First-principles data

Compound; Symmetry; System; Method; Remark; Result
hydrolytic scission of the Si–N linkage of Si(OSiH3)3-NHSiH3, a molecular model of silicon oxynitride, facilitated by NH3 in aqueous medium; -; 3 extra explicit H2O, [etchant] = 1 M, associative pathway; ωB97M-V/SMD//B3LYP-D4; "this method missed its lab check; ωB97M-V's Si-N barriers are far below those from measured etch rates"; "activation free energy at 25 °C (largest rise from the reactants or any earlier minimum) 61.1 kJ mol⁻¹; log10 k (Eyring, per bond, k in s⁻¹, 25 °C, 1 M etchant) 2.1; decimal logarithm of the second-order Eyring rate coefficient per bond in dm³ mol⁻¹ s⁻¹ at 25 °C and infinite dilution 2.1"
gas-phase oxygen transfer WCp2 + N2O → WOCp2 + N2; -; -; ωB97X-D3(BJ); -; "Hirshfeld atomic charge on tungsten in reactant 1 0.20 e; r(N-O) for the reacting bond of reactant 2 1.18 Å; Mayer bond index for the N-O bond that reacts in the second reactant 1.74; q(N) (Hirshfeld, reacting atom of reactant 2) 0.22 e"
a-In-Zn-O (cation ratio In:Zn = 1:2); -; "O atom (bonded to 2 In and 2 Zn; 3.20 Å from the defect) at interstitial H (charge -1; as a hydroxyl; nearest metals Zn at 2.4 Å, In at 2.5 Å, Zn at 2.6 Å, In at 2.7 Å and Zn at 2.7 Å)"; LAK on r2SCAN geometries; "such values missed their lab check; a learned potential made the glass; it may ionize in a larger cell; metals trap two of the electrons, and in HSE06 such forms are almost never as stable as charge +1"; oxygen-17 quadrupolar coupling C_Q 2.25 MHz
a-In-Zn-O (cation ratio In:Zn = 1:3); -; "In atom (bonded to 6 O; 3.56 Å from the defect) at an O vacancy (charge +2; the missing O was bonded to 2 In and 2 Zn; nearest metals In at 2.4 Å, In at 2.5 Å, Zn at 2.5 Å, Zn at 2.9 Å and Zn at 2.9 Å)"; r2SCAN; "not checked against measurements; a learned potential made the glass; without the cell's charged background, about 0.2 eV higher per unit of positive charge; with the core hole its sign may differ"; "initial-state In 1s core-level binding energy shift relative to the In average in the defect-free film -0.07 eV; defect-induced initial-state shift in the In 1s binding energy of the same atom -0.09 eV"
amorphous 1:1:2 indium-gallium-zinc oxide; -; Zn atom (bonded to 5 O at 1.93 to 2.16 Å), pristine, quenched model 8; LAK on r2SCAN geometries; "such values missed their lab check; a learned potential made the glass"; ⁶⁷Zn C_Q 27.8 MHz
Br adsorbed on clean Rh(100), coverage 0.9 nm⁻²; -; reaction Br(g) → Br(surface), 1.15 nm^2 surface supercell; RPBE//r2SCAN+rVV10; r2SCAN+rVV10 missed its lab check; cumulative average reaction energy up to this coverage, starting from zero -2.99 eV
the gas-phase protolysis SiBr4 + (CH3)3CNH2 → SiBr3NHC(CH3)3 + HBr; -; -; transition-state theory with Eckart tunneling on PW6B95-D3(BJ)//ωB97X-D3(BJ); the same calculation in ωB97M-V missed its lab check on rates; "log10 k_HPL at 100 °C (k in cm³/molecule/s) -20.9; log10 k_HPL at 200 °C (k in cm³/molecule/s) -19.8; log10 k_HPL at 300 °C (k in cm³/molecule/s) -19.0; log10 k_HPL at 400 °C (k in cm³/molecule/s) -18.5"
NiSi; Pnma; MnP-type structure, axes b < a < c, in uniaxial strain normal to (010), lateral lattice held; r2SCAN; past the first instability in r2SCAN; "separation of the neighboring silicon atoms pulled apart most under tensile loading to 33% strain 3.457 Å; separation of the neighboring silicon atoms pulled apart most under tensile loading to 33.8% strain 3.435 Å; separation of the neighboring silicon atoms pulled apart most under tensile loading to 34.5% strain 3.419 Å; separation of the neighboring silicon atoms pulled apart most under tensile loading to 36% strain 3.353 Å; separation of the neighboring silicon atoms pulled apart most under tensile loading to 36.8% strain 3.336 Å; separation of the neighboring silicon atoms pulled apart most under tensile loading to 37.1% strain 3.324 Å"
Mo(110), with half a layer of O in threefold hollows (2×1); -; "N atom (in C8H21N2Si; bonded to 2 C and Si; one of 2 alike) of reacted SiH2(NEt2)2 (split into C8H21N2Si (on O) and H (on Mo)), coverage 0.55 per nm²"; r2SCAN on r2SCAN+rVV10 geometries; other products may be lower; "initial-state Bader charge of N (no core hole) -1.57 e; N Bader charge (core-hole state, incl. hole charge) -1.34 e; adsorbate's uptake of Bader electrons in response to core ionisation (overstates the charge transfer) 0.25; range of initial-state N 1s core-level shifts among like atoms (max − min) 0.13 eV"
hydroxylated m-HfO2(001) with 7.6 bridging OH/nm²; -; "band of the bend of OH bonded to two Hf (the 3rd highest in wavenumber of 4 such; 2 modes per cell) at the reacting site before the step O-H* + (O)2HfCl2* → (O)3HfCl* + HCl (earlier: HfCl4 binds at O-H and loses Cl as HCl, then the grafted group loses Cl as HCl to another O-H; one surface proton had also moved), supercell cross-section 1.1 nm²"; rev-vdW-DF2; not checked against measurements; IR intensity per cell from the dynamic dipole normal to the surface 48 km/mol
sphalerite (zinc monosulfide); -; aluminum–silver defect pair (Al_Zn–Ag_Zn), q = 0; r2SCAN; -; "⟨q_Bader⟩ over 2 Zn atoms at 5.0 Å from the defect centre 0.94 e; ⟨q_Bader⟩ over 2 Zn atoms at 5.1 Å from the defect centre 0.94 e; Zn Bader charge (one atom, 5.7 Å from the defect center) 0.94 e"
4H-carborundum; P63mc, No. 186; scandium–phosphorus defect pair (Sc_Si–P_Si), 4H polytype, charge +1, spin 1/2, on the quasi-cubic site of Si and the quasi-cubic site of Si, about C1 symmetry, nucleus: Si with 4 C at 1.86 to 1.88 Å, 1.86 Å from the atom with the most spin; DD-PBE0 on HSE06 geometries; the isotropic part lacks core polarization; "isotropic HFCC of ²⁹Si 24.2 MHz; ²⁹Si anisotropic HFCC A_aniso (A∥ = A_iso + 2A_aniso) -1.18 MHz"
zinc-blende InP; F-43m; Y on In's site, charge 0; r2SCAN; "such values missed their lab check, which had only other elements; one k-point can split like atoms by about 0.3 eV"; "initial-state P 2p core-level binding-energy shift relative to the perfect crystal, averaged over 4 atoms 2.7 Å from the defect center -0.44 eV; initial-state In 3d core-level binding-energy shift relative to the perfect crystal, averaged over 11 atoms 4.2 Å from the defect center 0.00 eV; initial-state P 2p core-level binding-energy shift relative to the perfect crystal, averaged over 4 atoms 4.9 Å from the defect center 0.02 eV"
amorphous Ga-Zn oxide (Ga:Zn = 1:2); -; "O atom (bonded to 1 Ga and 3 Zn; 2.98 Å from the defect) at an O vacancy (charge 0; the missing O was bonded to 1 Ga and 3 Zn; nearest metals Zn at 1.7 Å, Zn at 1.8 Å, Zn at 1.9 Å, Ga at 3.0 Å and Zn at 3.2 Å)"; HSE06 on r2SCAN geometries; "such values missed their lab check; a learned potential made the glass; includes a lasting rearrangement of the glass"; oxygen-17 quadrupolar coupling C_Q -3.67 MHz
amorphous 4:2:3 indium-gallium-zinc oxide; -; "In atom (bonded to 4 O; to 5 O without the defect; 2.28 Å from the defect) at an O vacancy with one H 2.2 Å away (charge -1; as H on metal; the missing O was bonded to 2 In and 2 Ga; the metals nearest to the vacant site are In at 1.5 Å, Zn at 1.7 Å, In at 2.3 Å, Ga at 2.8 Å and Ga at 3.7 Å)"; HSE06 on r2SCAN geometries; "such values missed their lab check, which had only other elements; a learned potential made the glass; metals trap two of the electrons, and in HSE06 such forms are almost never as stable as charge +1"; ¹¹⁵In NMR quadrupolar coupling parameter C_Q -222 MHz
monoclinic zirconium(IV) oxide; P21/c, No. 14; strontium substituting for zirconium, total magnetic moment 0 μB for q = 0 and 1 μB for q = -1, metastable configuration at q = -1; DD-r2SCAN; "one charge is never the lowest (negative U); such values missed their lab check"; Franck–Condon energy E_FC in final charge state -1, from the ground-state geometry of initial charge state 0 3.96 eV
the aqueous cleavage of the Si-O bond of Si(C2H5)(CH3)2-OSiH3 (a cluster model of a silylated oxide or low-k film) by water; -; 3 further explicit waters, in pure water, direct path with no adduct; ωB97M-V/C-PCM//B3LYP-D4; "this method missed its lab check; the change with temperature is unreliable"; "log10 of the per-bond transition state theory rate in s⁻¹ at 80 °C in pure H2O -11.7; log10 of the per-bond transition state theory rate in s⁻¹ at 160 °C in pure H2O -8.4"
hexagonal germanium(IV) oxide; -; fluorine–aluminum defect pair (F_O–Al_Ge), charge +1, spin 1/2, about C1 symmetry, nucleus: O with 1 Al at 1.68 Å and 1 Ge at 1.73 Å, 2.77 Å from the atom with the most spin; r2SCAN on HSE06 geometries; HSE06, which gave the structure, may spread the hole too far; "nuclear quadrupole coupling constant of ¹⁷O -5.02 MHz; Voronoi spin population of the atom 0.104 electrons"
β-Si3N4; P63/m; vacancy of Si next to interstitial H, net spin 0 μB at charge -1 and 1 μB at charge -2, in a metastable form at charge -2; HSE06; "a lower electronic state was found; one charge is never the lowest (negative U); one vibration describes it poorly; such values missed their lab check"; "Huang–Rhys factor for lattice relaxation after the charge-state change -2 → -1, evaluated in charge state -1 26; effective vibrational quantum ħΩ at charge -1 along the generalized coordinate Q between charge states -1 and -2 93 meV; Huang–Rhys factor for lattice relaxation after the charge-state change -1 → -2, evaluated in charge state -2 89; effective vibrational quantum ħΩ at charge -2 along the generalized coordinate Q between charge states -1 and -2 33 meV"
amorphous 2:3:1 indium-gallium-zinc oxide; -; "O atom (bonded to 1 In, 2 Ga and 1 Zn; 3.35 Å from the defect) at interstitial H (charge -1; as H on metal; nearest metals In at 1.9 Å, In at 2.0 Å, Ga at 3.0 Å, Ga at 3.2 Å and In at 3.4 Å)"; r2SCAN; "not checked against measurements; a learned potential made the glass; the structure isn't a minimum in HSE06; usually not the lowest form at this charge; without the cell's charged background, about 0.2 eV higher per unit of positive charge; with the core hole its sign may differ"; "initial-state O 1s core-level binding energy shift relative to the O average in the defect-free film -0.21 eV; defect-induced initial-state shift in the O 1s binding energy of the same atom -0.17 eV"
hydroxylated α-Al2O3(0001), with 15.3 bridging OH per nm²; -; one impact of a neutral 50 eV Ar atom, incident along the normal, on a line that passes 1.44 Å from H 0.8 Å above the top and 0.95 Å from O at the top, slab at 0 K; r2SCAN molecular dynamics; "not checked against measurements; one trajectory, not a mean"; "θ_f (scattered Ar, from normal) 16 deg; angle between the incoming and outgoing velocity vectors of the reflected argon 164 deg"
CoSi2 (cobalt disilicide); -; (597) face, fluorite structure, unreconstructed, stoichiometric, vicinal to (111), terraces terminated by a complete Si-Co-Si trilayer, second most stable edge termination in PBEsol at mid-range chemical potentials, lowest-coordinated atom 5-fold Si; r2SCAN+rVV10 on rescaled PBEsol geometries; not checked against measurements; vacuum work function 5.1 eV
reaction AlH(N(CH3)3)* → AlH* + N(CH3)3* on Al/Cu-terminated η2-CuAl(001) (axes b < c < a); -; -; r2SCAN+rVV10//rev-vdW-DF2; the same calculation in rev-vdW-DF2 missed its lab check; E_TS − E_IS, with the adsorbed reactant as initial state 0.93 eV
boron-doped amorphous silica (4 B per 15 Si, Si30B8O72 supercell); -; one CO2 molecule, most favorable site in one cell, center to nearest glass atom 2.8 Å before insertion, shortest contact after insertion 2.84 Å for C–O; rev-vdW-DF2 on r2SCAN+rVV10 geometries; "not checked against measurements; the glass is a bond-switching model"; dissolution energy (referenced to the free gas, negative if favorable) -0.43 eV